First-principles data

Compound; Space group; Method; Gap slope with pressure [meV/GPa]; Theoretical gap slope with log volume [eV]; Theoretical least direct gap slope with log volume [eV]; Hydrostatic bulk modulus [GPa]
SrCa2N2; P-3m1; r2SCAN; 80.4; -5.46; -0.22; 68.0